Formula, Space group, Theory, Mean Gd–neighbor distance (6 nearest neighbors) [Å]
La2GdAl3F18, Immm, PBEsol, 2.222